Relaxed structures from a DFT study of interstitial O near the interface of amorphous Al2O3 on amorphous In3GaZn2O8

They can include metastable forms and reference structures, such as a clean host or a free molecule. Learned potentials proposed many of the starting structures, and made any amorphous part.

A periodic cell (Al52Ga10In30O159Zn20), relaxed in r2SCAN:
271
Lattice="11 0 0 0 11 0 0 0 26.1985" pbc="T T T"
O 7.557 9.506 0.244
O 0.325 10.059 0.225
In 8.247 3.557 0.434
In 2.598 3.767 0.647
O 5.553 7.19 0.592
Zn 6.975 0.268 0.825
Zn 3.633 0.352 0.805
O 9.25 5.205 1.04
Ga 5.756 5.31 1.047
In 3.485 7.48 1.09
O 1.337 7.735 1.141
In 9.405 9.11 1.078
O 6.032 3.224 1.156
O 3.884 5.245 1.425
In 0.117 6.036 1.42
Zn 0.072 2.455 1.626
O 9.205 2.256 1.718
O 3.29 9.68 1.747
O 3.324 2.06 1.924
Zn 1.355 9.718 1.956
O 1.066 4.008 2.267
O 5.869 0.137 2.433
O 9.464 7.516 2.423
O 0.884 0.815 2.552
O 8.867 10.535 2.57
Zn 8.482 5.756 2.744
In 5.369 2.15 2.792
O 6.546 5.672 2.755
O 3.943 7.281 3.162
Zn 4.149 5.209 3.426
Ga 10.348 0.113 3.489
Ga 2.359 1.557 3.473
Zn 8.895 2.738 3.547
O 0.586 6.53 3.62
O 0.268 9.461 3.635
In 4.291 9.46 3.586
O 7.186 1.982 3.952
O 9.462 4.515 4.027
Ga 10.212 7.756 4.132
O 4.738 3.544 4.202
O 6.168 8.934 4.208
In 7.28 10.712 4.153
O 3.542 0.369 4.284
In 0.668 4.454 4.319
Zn 2.327 7.135 4.296
O 10.064 1.502 4.612
In 6.437 6.902 4.588
O 2.678 5.303 4.829
O 1.784 2.596 4.883
O 8.56 7.138 5.021
O 2.959 8.723 5.237
Zn 1.198 9.511 5.381
In 6.323 2.889 5.636
O 8.842 10.164 5.587
O 6.87 5.007 5.691
O 10.862 8.117 5.91
O 6.343 0.497 5.983
Zn 4.313 0.512 6.051
In 8.979 4.994 6.075
In 3.147 3.91 6.21
O 0.134 4.857 6.313
O 5.17 6.94 6.28
In 9.175 1.044 6.478
Zn 1.184 1.604 6.513
O 4.518 2.389 6.611
O 8.143 2.954 6.75
In 8.888 8.415 6.862
O 1.188 10.672 6.873
Zn 0.403 6.58 7.072
In 3.896 8.261 7.139
Zn 5.875 5.487 7.326
O 10.624 2.004 7.511
O 4.301 10.307 7.615
O 2.129 2.843 7.737
O 9.378 6.431 7.666
O 1.798 7.767 7.877
O 7.173 8.738 8.009
In 6.436 10.757 7.998
O 4.178 4.727 8.078
Ga 0.939 9.476 8.219
O 8.366 0.549 8.381
In 4.001 2.546 8.703
O 10.182 9.155 8.795
O 5.95 1.711 8.908
In 7.785 2.767 8.852
O 6.836 4.819 8.92
In 0.386 3.022 9.104
Zn 8.644 5.595 9.257
O 4.376 8.038 9.255
O 9.446 3.846 9.707
Zn 2.289 7.502 9.823
O 1.813 9.654 9.846
In 6.568 8.177 9.945
In 3.95 10.116 9.869
O 3.253 1.083 10.004
In 4.833 5.198 10.055
In 9.27 0.061 10.172
O 6.072 10.225 10.195
Ga 10.163 8.043 10.339
O 10.849 1.341 10.382
O 1.84 3.737 10.393
O 8.509 7.192 10.418
O 0.538 6.899 10.619
Zn 1.491 0.437 10.666
O 4.638 3.244 10.719
Zn 5.959 1.616 10.919
O 7.953 1.655 10.87
O 3.208 6.299 11.057
O 6.02 6.488 11.164
O 9.844 9.501 11.52
Ga 3.006 2.743 11.564
In 9.232 2.938 11.847
In 1.429 5.302 11.849
O 3.718 9.526 12.003
Zn 7.874 6.356 12.14
O 2.097 1.291 12.32
In 4.483 7.471 12.296
O 10.836 4.001 12.421
O 7.938 4.503 12.596
O 5.287 1.233 12.685
O 6.239 8.585 12.653
O 2.897 4.07 12.85
Zn 5.496 10.351 12.786
O 9.997 1.395 13.29
Ga 9.895 8.941 13.297
O 8.672 7.54 13.503
Ga 0.817 1.438 13.587
In 2.431 9.447 13.626
O 0.599 8.36 13.725
O 0.897 5.655 14.015
O 3.388 7.518 14
Ga 5.859 2.038 14.212
O 5.657 3.883 14.245
Al 10.94 4.217 14.15
Al 7.503 4.19 14.28
Zn 3.827 4.47 14.375
O 7.673 2.391 14.467
O 1.273 10.929 14.543
In 7.096 8.501 14.57
O 0.924 2.877 14.725
O 6.318 10.449 14.672
O 9.372 9.906 14.81
Al 0.726 7.077 14.949
O 9.42 4.488 15.024
In 9.124 1.065 15.202
O 7.237 5.663 15.366
O 3.022 9.376 15.713
O 10.179 7.244 15.849
Al 3.608 7.626 15.849
O 5.218 1.557 15.94
O 4.008 5.74 15.903
Al 8.933 5.969 15.939
O 5.58 7.661 15.927
O 1.897 6.88 16.221
Al 1.759 10.504 16.229
Al 6.13 0.056 16.294
O 2.975 3.49 16.344
Al 9.724 8.943 16.298
Al 5.721 5.821 16.397
Al 1.191 2.646 16.489
O 8.04 8.438 16.61
O 10.358 2.074 16.669
Al 2.344 5.182 16.705
O 7.818 0.383 16.789
O 1.974 1.116 16.857
O 0.247 9.702 16.924
Al 4.483 2.793 17.018
O 0.617 4.327 17.013
O 5.662 4.141 17.284
Al 9.755 3.602 17.368
O 5.472 9.844 17.389
O 8.857 5.18 17.523
Al 6.491 8.264 17.477
O 8.019 2.901 17.79
O 3.827 7.757 17.86
O 6.569 6.402 17.954
Al 7.234 4.461 18.103
O 2.557 10.258 18.239
Al 7.909 1.251 18.328
Al 4.059 9.415 18.34
O 4.14 1.821 18.475
O 2.518 5.315 18.46
Al 2.415 1.101 18.661
Al 0.791 9.622 18.664
O 1.402 2.602 18.803
Al 2.684 6.978 18.959
Al 1.067 4.402 19.091
O 6.469 0.671 19.168
O 10.17 3.525 19.165
O 1.292 8.008 19.151
O 6.773 8.563 19.234
O 10.118 9.127 19.286
O 9.303 0.933 19.366
O 10.989 5.789 19.398
O 0.734 0.244 19.493
Al 10.846 1.9 19.555
Al 7.183 6.832 19.673
O 7.486 4.79 19.845
Al 9.395 5.076 19.928
Al 10.622 7.462 19.894
Al 5.128 1.685 20.022
O 8.887 6.854 20.021
O 4.481 9.39 20.125
Al 6.332 10.056 20.265
Al 9.456 10.408 20.268
O 3.417 6.819 20.564
O 2.909 0.79 20.667
O 3.545 2.106 20.923
O 1.743 4.423 20.932
O 5.918 6.406 20.868
O 6.089 2.875 20.988
O 7.931 10.287 21.054
O 5.446 0.391 21.34
O 0.431 1.948 21.278
Al 6.165 4.664 21.333
Al 4.839 7.784 21.271
Al 1.009 0.236 21.408
O 1.978 9.742 21.511
O 9.794 4.673 21.602
O 0.109 7.411 21.608
Al 3.747 10.296 21.635
Al 2.934 5.529 21.658
O 10.416 10.491 21.717
O 6.159 8.823 21.932
Al 1.397 3.124 22.09
O 4.339 4.561 22.197
Al 6.525 1.671 22.338
Al 1.612 8.159 22.379
Al 0.092 5.754 22.49
O 3.662 8.43 22.547
Al 7.532 9.618 22.637
O 8.179 2.33 22.737
O 7.173 4.9 22.845
O 1.899 6.37 22.823
Al 8.822 4.164 22.99
O 2.624 2.514 23.261
O 0.58 4.093 23.303
Al 10.458 10.08 23.413
O 3.928 10.954 23.352
O 6.947 0.108 23.511
O 1.006 0.393 23.453
Al 4.119 3.404 23.531
O 8.967 8.968 23.455
O 5.561 2.387 23.694
O 9.775 5.92 23.734
Al 2.602 0.893 23.949
O 0.686 8.807 23.855
O 4.975 6.498 24.001
Al 6.518 5.815 24.229
Al 4.117 7.965 24.189
Al 8.62 1.628 24.308
Al 9.227 7.429 24.384
Al 5.383 10.849 24.371
O 9.826 0.367 24.596
O 9.348 3.409 24.635
O 7.524 7.173 24.816
O 5.353 9.14 24.826
Al 0.095 3.863 24.96
O 4.053 3.449 25.331
O 2.788 8.074 25.325
Al 0.508 0.607 25.411
O 2.32 0.602 25.622
Al 5.694 2.61 25.597
O 6.589 4.667 25.58
Al 0.984 8.408 25.612
O 7.465 1.817 25.655
O 10.23 7.766 25.797
Al 6.527 8.255 25.819
O 5.186 0.798 25.859
O 0.455 2.345 25.864
O 1.036 4.968 25.961

A periodic cell (Al52Ga10In30O159Zn20, charge -1, net moment 1 μB), relaxed in r2SCAN:
271
Lattice="11 0 0 0 11 0 0 0 26.1985" pbc="T T T"
O 7.534 9.466 0.235
O 0.326 10.05 0.202
In 8.229 3.508 0.406
In 2.56 3.752 0.63
O 5.572 7.183 0.673
Zn 6.907 0.215 0.788
Zn 3.571 0.332 0.767
O 9.232 5.157 1.049
Ga 5.742 5.286 1.037
O 5.969 3.164 1.134
In 3.474 7.455 1.101
In 9.391 9.097 1.055
O 1.31 7.724 1.158
O 3.864 5.22 1.419
In 0.082 6.029 1.384
Zn 0.051 2.433 1.594
O 9.185 2.232 1.719
O 3.265 9.669 1.745
O 3.293 2.032 1.916
Zn 1.327 9.692 1.944
O 1.043 3.99 2.256
O 5.851 0.101 2.44
O 9.434 7.499 2.418
O 0.861 0.802 2.549
O 8.855 10.499 2.578
Zn 8.456 5.731 2.73
In 5.338 2.115 2.789
O 6.519 5.609 2.774
O 3.935 7.263 3.171
Zn 4.14 5.179 3.414
Ga 10.333 0.102 3.48
Ga 2.335 1.541 3.468
Zn 8.873 2.724 3.539
O 0.566 6.519 3.623
O 0.25 9.447 3.637
In 4.284 9.454 3.571
O 7.164 1.964 3.949
O 9.44 4.498 4.029
Ga 10.189 7.743 4.126
O 4.71 3.51 4.21
O 6.15 8.921 4.225
In 7.269 10.695 4.152
O 3.525 0.36 4.284
In 0.649 4.446 4.305
Zn 2.312 7.123 4.29
O 10.04 1.483 4.614
In 6.415 6.883 4.581
O 2.667 5.288 4.82
O 1.763 2.581 4.883
O 8.537 7.127 5.027
O 2.954 8.707 5.239
Zn 1.189 9.493 5.373
In 6.31 2.865 5.641
O 8.812 10.154 5.611
O 6.846 4.986 5.694
O 10.841 8.11 5.91
O 6.324 0.491 5.988
Zn 4.292 0.5 6.051
In 8.959 4.99 6.069
In 3.142 3.89 6.191
O 0.117 4.847 6.306
O 5.181 6.945 6.301
In 9.163 1.038 6.484
Zn 1.174 1.597 6.521
O 4.501 2.373 6.625
O 8.138 2.948 6.757
In 8.863 8.407 6.879
O 1.204 10.661 6.861
Zn 0.39 6.574 7.061
In 3.89 8.255 7.147
Zn 5.872 5.478 7.334
O 10.622 1.955 7.547
O 4.284 10.305 7.621
O 2.112 2.859 7.737
O 9.363 6.423 7.661
O 1.791 7.755 7.881
In 6.417 10.767 8.009
O 4.176 4.723 8.085
O 7.168 8.752 8.065
Ga 0.936 9.469 8.209
O 8.347 0.56 8.392
In 3.981 2.557 8.717
O 10.18 9.153 8.78
O 5.943 1.738 8.913
In 7.79 2.778 8.868
O 6.842 4.814 8.926
In 0.386 3.029 9.112
Zn 8.641 5.608 9.267
O 4.351 8.047 9.279
O 9.46 3.864 9.724
Zn 2.303 7.486 9.832
O 1.786 9.664 9.845
In 3.919 10.128 9.87
O 3.213 1.097 10.011
In 6.567 8.222 10.024
In 4.845 5.192 10.061
In 9.266 0.08 10.168
O 6.037 10.276 10.197
Ga 10.184 8.061 10.34
O 10.827 1.376 10.419
O 1.834 3.731 10.422
O 8.524 7.219 10.409
O 0.547 6.899 10.625
Zn 1.454 0.431 10.688
O 4.615 3.248 10.739
Zn 5.959 1.623 10.922
O 7.958 1.681 10.89
O 3.216 6.268 11.078
O 6.034 6.468 11.17
O 9.888 9.539 11.503
Ga 2.997 2.716 11.596
In 9.273 2.934 11.883
In 1.438 5.295 11.877
O 3.714 9.518 11.986
Zn 7.921 6.394 12.133
O 2.068 1.267 12.342
In 4.497 7.462 12.303
O 10.886 3.958 12.516
O 6.275 8.606 12.544
O 8.034 4.554 12.599
O 5.226 1.238 12.662
Zn 5.481 10.356 12.729
O 2.828 3.986 12.943
Ga 9.937 8.991 13.291
O 10.019 1.44 13.354
O 8.707 7.606 13.444
In 2.45 9.462 13.632
Ga 0.832 1.422 13.658
O 0.62 8.373 13.721
O 5.586 3.886 14.035
O 0.946 5.689 14.006
O 3.387 7.532 13.978
Ga 5.806 2.037 14.195
Al 0.05 4.228 14.233
Al 7.339 4.223 14.171
O 7.631 2.45 14.358
Zn 3.799 4.401 14.474
In 7.124 8.523 14.512
O 6.298 10.456 14.588
O 1.297 10.921 14.575
O 1.045 2.857 14.843
O 9.372 9.947 14.783
Al 0.749 7.099 14.966
In 9.023 1.119 15.194
O 7.316 5.724 15.206
O 9.651 4.489 15.265
O 3.057 9.384 15.695
O 10.185 7.273 15.834
Al 3.644 7.648 15.835
O 5.602 7.709 15.814
O 5.241 1.554 15.934
O 4.056 5.787 15.879
Al 8.927 6.006 15.98
Al 6.095 0.015 16.229
O 1.931 6.892 16.222
Al 5.813 5.899 16.331
Al 9.724 8.979 16.275
Al 1.812 10.501 16.266
O 10.603 2.108 16.397
O 3.179 3.502 16.469
O 8.044 8.461 16.562
O 7.774 0.351 16.712
Al 1.507 2.667 16.667
Al 2.474 5.219 16.735
O 2.143 1.075 16.888
O 5.867 4.224 16.92
O 0.256 9.711 16.885
O 0.767 4.361 16.977
Al 9.937 3.76 17.091
Al 4.788 2.775 17.215
O 8.441 2.78 17.306
O 5.434 9.82 17.323
Al 6.503 8.302 17.465
O 8.832 5.202 17.555
O 3.818 7.763 17.839
O 6.511 6.526 17.863
Al 7.305 4.05 18.016
Al 7.801 1.319 18.23
Al 4.068 9.408 18.35
O 2.537 10.199 18.268
O 6.403 2.549 18.477
O 2.552 5.33 18.485
O 4.113 1.79 18.623
Al 0.748 9.606 18.627
O 1.409 2.588 18.685
Al 2.455 1.056 18.798
Al 2.655 7.007 18.938
O 10.218 3.55 19.015
O 6.603 0.295 19.147
Al 1.081 4.402 19.075
O 1.237 7.998 19.122
O 6.765 8.518 19.238
O 10.064 9.134 19.238
O 9.227 0.988 19.301
O 0.65 0.246 19.379
O 0.013 5.786 19.419
Al 10.789 1.912 19.476
Al 7.143 6.746 19.563
O 7.461 4.732 19.73
Al 5.529 1.647 19.761
Al 9.371 5.064 19.8
Al 10.573 7.468 19.885
O 8.855 6.822 19.954
O 4.466 9.385 20.14
Al 9.419 10.449 20.218
Al 6.37 9.937 20.297
O 3.374 6.807 20.53
O 2.744 0.849 20.666
O 5.897 6.388 20.83
O 1.805 4.286 20.861
O 5.987 2.867 21.061
O 7.956 10.242 21.111
Al 1.065 0.21 21.239
O 0.334 1.925 21.196
O 5.409 0.475 21.26
Al 6.142 4.653 21.292
Al 4.781 7.777 21.27
Al 3.702 10.545 21.432
O 9.744 4.647 21.528
O 2.011 9.689 21.527
Al 2.899 5.49 21.601
O 0.062 7.424 21.6
O 10.459 10.473 21.634
O 6.124 8.813 21.95
Al 1.323 3.054 22.037
O 4.322 4.598 22.2
Al 6.439 1.659 22.346
Al 0.023 5.739 22.431
Al 1.642 8.109 22.363
O 3.597 8.161 22.606
O 8.127 2.28 22.716
Al 7.526 9.58 22.661
O 7.158 4.87 22.824
O 1.8 6.255 22.754
Al 8.79 4.087 22.921
O 2.695 2.456 23.058
O 0.519 4.003 23.258
Al 10.489 10.072 23.333
O 3.917 10.89 23.269
O 6.889 0.07 23.514
O 0.967 0.404 23.458
Al 4.099 3.432 23.517
O 8.982 8.949 23.451
O 5.528 2.396 23.719
O 9.765 5.884 23.718
O 0.693 8.783 23.847
Al 2.599 0.861 23.852
Al 6.548 5.756 24.241
O 4.964 6.362 24.211
Al 4.091 7.832 24.224
Al 8.569 1.568 24.283
Al 5.323 10.744 24.334
Al 9.238 7.408 24.359
O 9.796 0.33 24.559
O 9.3 3.368 24.606
O 7.529 7.148 24.8
O 5.313 9.053 24.828
Al 0.045 3.837 24.921
Al 0.501 0.593 25.337
O 3.989 3.4 25.318
O 2.764 8.003 25.357
O 2.327 0.619 25.548
Al 5.636 2.53 25.589
O 6.628 4.648 25.622
Al 0.971 8.391 25.599
O 7.429 1.764 25.651
O 5.149 0.716 25.829
O 0.424 2.324 25.843
O 10.224 7.727 25.799
Al 6.511 8.198 25.816
O 0.991 4.939 25.934

A periodic cell (Al52Ga10In30O159Zn20), relaxed in HSE06:
271
Lattice="11 0 0 0 11 0 0 0 26.1985" pbc="T T T"
O 7.569 9.499 0.246
O 0.381 10.066 0.222
In 8.225 3.553 0.485
In 2.64 3.752 0.675
O 5.558 7.245 0.664
Zn 6.992 0.248 0.835
Zn 3.626 0.328 0.786
O 6.022 3.15 1.126
O 9.307 5.163 1.08
Ga 5.775 5.371 1.075
In 3.478 7.478 1.109
In 9.403 9.095 1.09
O 1.327 7.715 1.153
O 3.914 5.235 1.425
In 0.154 6.001 1.451
Zn 0.086 2.435 1.625
O 9.217 2.26 1.731
O 3.29 9.668 1.76
O 3.325 2.028 1.92
Zn 1.354 9.708 1.972
O 1.096 3.982 2.287
O 5.884 0.122 2.439
O 9.481 7.51 2.422
O 0.887 0.804 2.574
O 8.877 10.513 2.575
In 5.385 2.12 2.779
O 6.573 5.67 2.77
Zn 8.514 5.747 2.761
O 3.925 7.26 3.164
Zn 4.141 5.173 3.436
Ga 10.35 0.096 3.496
Ga 2.37 1.541 3.484
Zn 8.904 2.702 3.569
O 0.587 6.5 3.627
O 0.269 9.448 3.644
In 4.279 9.434 3.596
O 7.186 1.957 3.96
O 9.47 4.484 4.049
Ga 10.22 7.741 4.128
O 4.761 3.505 4.167
O 6.154 8.924 4.205
In 7.272 10.695 4.166
O 3.536 0.339 4.29
In 0.67 4.43 4.328
Zn 2.333 7.096 4.315
O 10.061 1.464 4.631
In 6.452 6.901 4.602
O 2.687 5.262 4.845
O 1.787 2.578 4.89
O 8.56 7.131 5.005
O 2.949 8.7 5.237
Zn 1.195 9.492 5.397
In 6.314 2.886 5.618
O 8.819 10.16 5.605
O 6.873 4.996 5.69
O 10.848 8.101 5.902
Zn 4.328 0.514 6.049
O 6.346 0.492 5.991
In 8.978 4.961 6.077
In 3.105 3.895 6.255
O 0.136 4.853 6.304
O 5.165 6.932 6.266
In 9.159 1.033 6.494
Zn 1.158 1.592 6.522
O 4.514 2.401 6.603
O 8.114 2.937 6.749
In 8.887 8.398 6.848
O 1.157 10.66 6.88
Zn 0.379 6.574 7.075
In 3.895 8.25 7.125
Zn 5.857 5.466 7.313
O 10.592 2.053 7.479
O 9.351 6.402 7.645
O 4.316 10.283 7.596
O 2.123 2.808 7.762
O 1.79 7.759 7.861
O 7.171 8.728 7.966
In 6.442 10.744 7.992
O 4.16 4.71 8.075
Ga 0.927 9.461 8.223
O 8.362 0.542 8.4
In 4.001 2.514 8.697
In 7.768 2.764 8.845
O 10.178 9.118 8.773
O 5.949 1.701 8.91
O 6.812 4.805 8.914
In 0.353 2.993 9.112
O 4.371 8.02 9.217
Zn 8.621 5.58 9.251
O 9.418 3.825 9.707
Zn 2.249 7.503 9.812
O 1.822 9.628 9.834
In 3.958 10.081 9.848
In 6.543 8.142 9.868
O 3.283 1.035 9.971
In 4.792 5.198 10.041
In 9.25 0.089 10.202
O 6.071 10.172 10.164
O 10.881 1.28 10.313
Ga 10.124 8.05 10.331
O 1.78 3.766 10.384
O 8.477 7.192 10.395
O 0.497 6.91 10.623
Zn 1.533 0.426 10.656
O 4.581 3.25 10.7
Zn 5.932 1.613 10.904
O 7.946 1.672 10.876
O 3.176 6.308 11.036
O 5.974 6.504 11.116
O 9.809 9.509 11.508
Ga 2.949 2.813 11.56
In 1.376 5.329 11.838
In 9.165 2.981 11.875
O 3.695 9.522 12.002
Zn 7.82 6.415 12.138
O 2.076 1.35 12.295
In 4.448 7.47 12.273
O 10.801 4.003 12.407
O 7.894 4.55 12.578
O 5.316 1.211 12.665
O 6.189 8.535 12.695
O 2.862 4.135 12.834
Zn 5.481 10.324 12.801
O 9.984 1.406 13.276
Ga 9.874 8.971 13.295
O 8.649 7.588 13.492
Ga 0.804 1.448 13.577
In 2.416 9.421 13.629
O 0.572 8.373 13.73
O 0.843 5.673 13.992
O 3.373 7.505 13.987
Al 10.903 4.228 14.132
Ga 5.87 2.06 14.164
O 5.641 3.898 14.218
Al 7.486 4.23 14.265
O 7.676 2.427 14.42
Zn 3.811 4.494 14.364
O 1.297 10.94 14.515
In 7.068 8.482 14.583
O 0.87 2.886 14.721
O 6.327 10.435 14.662
O 9.382 9.942 14.809
Al 0.69 7.082 14.943
O 9.379 4.518 14.974
In 9.1 1.092 15.183
O 7.222 5.71 15.34
O 2.999 9.366 15.694
O 10.145 7.246 15.847
Al 3.589 7.621 15.836
O 5.221 1.571 15.866
O 4.001 5.759 15.907
Al 8.914 5.957 15.937
O 5.566 7.67 15.933
O 1.872 6.871 16.202
Al 1.744 10.505 16.22
Al 6.113 0.066 16.266
O 2.951 3.515 16.265
Al 9.705 8.954 16.279
Al 5.721 5.844 16.393
Al 1.14 2.656 16.483
O 8.021 8.476 16.605
O 10.296 2.105 16.667
Al 2.329 5.185 16.691
O 7.789 0.432 16.764
O 1.892 1.121 16.85
Al 4.49 2.847 16.903
O 0.227 9.696 16.915
O 0.6 4.329 17.039
O 5.684 4.166 17.207
Al 9.704 3.588 17.436
O 5.447 9.847 17.358
O 8.818 5.158 17.51
Al 6.478 8.277 17.476
O 7.982 2.9 17.898
O 3.812 7.763 17.852
O 6.556 6.419 17.965
Al 7.182 4.46 18.158
O 2.526 10.249 18.169
Al 7.881 1.229 18.336
O 4.096 1.859 18.286
Al 4.035 9.423 18.308
O 2.509 5.314 18.442
Al 2.431 1.105 18.65
Al 0.792 9.625 18.646
O 1.381 2.592 18.794
Al 2.68 6.971 18.944
O 6.43 0.572 19.116
Al 1.069 4.39 19.076
O 10.164 3.528 19.21
O 1.306 8.019 19.164
O 6.791 8.576 19.226
O 10.137 9.124 19.291
O 9.302 0.912 19.356
O 0.752 0.225 19.539
O 0.018 5.781 19.462
Al 10.853 1.886 19.552
Al 7.211 6.854 19.677
Al 4.957 1.471 19.803
O 7.508 4.886 19.872
Al 10.656 7.475 19.924
Al 9.409 5.099 19.979
O 8.922 6.885 20.046
O 4.492 9.428 20.111
O 5.488 3.139 20.179
O 3.264 0.886 20.346
Al 6.355 10.036 20.267
Al 9.468 10.395 20.265
O 3.435 6.801 20.53
O 1.841 4.337 20.907
O 5.95 6.505 20.915
O 7.945 10.278 21.057
O 6.477 2.999 21.234
O 5.518 0.536 21.333
O 0.449 1.928 21.274
Al 4.792 7.841 21.268
Al 0.957 0.212 21.439
Al 6.184 4.794 21.392
Al 3.77 10.55 21.454
Al 2.966 5.511 21.635
O 0.153 7.458 21.636
O 2.073 9.841 21.554
O 9.825 4.684 21.653
O 10.401 10.455 21.738
O 6.107 8.906 21.922
Al 1.373 3.125 22.094
O 4.407 4.604 22.228
Al 6.594 1.598 22.431
Al 1.693 8.174 22.399
Al 0.113 5.785 22.523
O 3.608 8.252 22.594
Al 7.53 9.606 22.633
O 8.232 2.318 22.825
O 1.889 6.308 22.795
O 7.223 4.969 22.915
O 2.774 2.459 23.018
Al 8.846 4.183 23.045
O 0.616 4.056 23.345
O 3.962 10.933 23.263
O 1.018 0.447 23.428
O 8.961 8.95 23.449
Al 10.445 10.045 23.433
O 6.933 0.061 23.519
Al 4.175 3.423 23.535
O 5.595 2.381 23.724
O 9.815 5.931 23.774
Al 2.649 0.89 23.864
O 0.725 8.832 23.865
O 4.974 6.415 24.172
Al 4.104 7.88 24.225
Al 6.553 5.82 24.313
Al 5.364 10.776 24.337
Al 8.711 1.667 24.388
Al 9.23 7.434 24.403
O 9.865 0.349 24.609
O 9.381 3.431 24.695
O 7.535 7.202 24.845
O 5.334 9.088 24.814
Al 0.128 3.85 25.003
O 4.038 3.381 25.32
Al 0.572 0.591 25.38
O 2.783 8.041 25.357
O 2.382 0.607 25.54
Al 5.679 2.505 25.611
Al 0.993 8.418 25.631
O 7.492 1.794 25.671
O 6.666 4.739 25.695
O 5.197 0.72 25.834
O 10.233 7.812 25.791
Al 6.518 8.264 25.84
O 0.488 2.315 25.868
O 1.08 4.937 25.998
